First-principles data

binary-encounter-Bethe (BEB) theory on Hartree-Fock orbitals with an ωB97M-V threshold run on gaseous NbO(OMe)3, name: trimethoxooxoniobium (remark: not checked against measurements; Hartree-Fock's electronic state may differ from DFT's) finished: peak total electron-impact ionization cross section = 17.4 Å², electron energy at the peak of the ionization cross section = 90 eV
binary-encounter-Bethe (BEB) theory on Hartree-Fock orbitals with an ωB97M-V threshold run on gaseous InMePh, name: methyl(phenyl)indium (remark: not checked against measurements) finished: peak total electron-impact ionization cross section = 19.9 Å², electron energy at the peak of the ionization cross section = 72 eV
binary-encounter-Bethe (BEB) theory on Hartree-Fock orbitals with an ωB97M-V threshold run on gaseous RuBr2(CO)4, name: dibromotetracarbonylruthenium (remark: not checked against measurements; Hartree-Fock's electronic state may differ from DFT's) finished: peak total electron-impact ionization cross section = 21.8 Å², electron energy at the peak of the ionization cross section = 80 eV
binary-encounter-Bethe (BEB) theory on Hartree-Fock orbitals with an ωB97M-V threshold run on gaseous BH2(OSiMe3), name: (trimethylsiloxy)borane (remark: not checked against measurements) finished: peak total electron-impact ionization cross section = 15.2 Å², electron energy at the peak of the ionization cross section = 76 eV
binary-encounter-Bethe (BEB) theory on Hartree-Fock orbitals with an ωB97M-V threshold run on gaseous Sn(allyl)Cl3, name: (allyl)trichlorotin (remark: not checked against measurements) finished: peak total electron-impact ionization cross section = 19.0 Å², electron energy at the peak of the ionization cross section = 71 eV
binary-encounter-Bethe (BEB) theory on Hartree-Fock orbitals with an ωB97M-V threshold run on gaseous IrCl3(OH), name: trichloro(hydroxo)iridium (remark: not checked against measurements; its ionization threshold is unsure; Hartree-Fock's electronic state may differ from DFT's) finished: peak total electron-impact ionization cross section = 14.5 Å², electron energy at the peak of the ionization cross section = 80 eV
binary-encounter-Bethe (BEB) theory on Hartree-Fock orbitals with an ωB97M-V threshold run on gaseous TaF4(OSiMe3), name: tetrafluoro(trimethylsiloxo)tantalum (remark: not checked against measurements; Hartree-Fock's electronic state may differ from DFT's) finished: peak total electron-impact ionization cross section = 18.6 Å², electron energy at the peak of the ionization cross section = 94 eV
binary-encounter-Bethe (BEB) theory on Hartree-Fock orbitals with an ωB97M-V threshold run on gaseous TiCl(NMe2), name: chloro(dimethylamido)titanium (remark: not checked against measurements; Hartree-Fock's electronic state may differ from DFT's) finished: peak total electron-impact ionization cross section = 14.6 Å², electron energy at the peak of the ionization cross section = 74 eV